DFT results

According to LAK on r2SCAN geometries, an O atom (of a hydroxyl; neighbours Ga at 1.89 Å (which has 4 O), Zn at 2.14 Å (5 O), In at 2.27 Å (5 O); H at 1.005 and 2.28 Å; 1.0 Å from the defect) at two interstitial H from a split H2 (charge 0; as one H on metal and a hydroxyl; the metals nearest to either H are Zn at 1.7 Å, Zn at 1.8 Å, Ga at 2.3 Å, Zn at 2.5 Å and In at 2.7 Å) in amorphous In-Ga-Zn oxide (In:Ga:Zn = 1:3:6) (remark: such values missed their lab check; a learned potential made the glass; the sign means little, as η is near 1) has a ¹⁷O quadrupole coupling C_Q (eQV_zz/h) of 3.96 MHz and a η_Q of 0.99.

At the LAK on r2SCAN geometries level, an O atom (bonded to 4 Zn; 3.00 Å from the defect) at an O vacancy with one H 3.4 Å away (charge -1; as H on metal; the missing O was bonded to 1 Ga and 2 Zn; the metals nearest to the vacant site are Zn at 1.6 Å, Zn at 1.7 Å, Zn at 2.1 Å, Zn at 2.2 Å and Zn at 3.3 Å) in non-crystalline In–Ga–Zn oxide with [In]:[Ga]:[Zn] = 1:1:4 (remark: such values missed their lab check; a learned potential made the glass; it may ionize in a larger cell; metals trap two of the electrons, and in HSE06 such forms are almost never as stable as charge +1; includes a lasting rearrangement of the glass) shows a ¹⁷O quadrupole coupling C_Q (eQV_zz/h) of -1.73 MHz.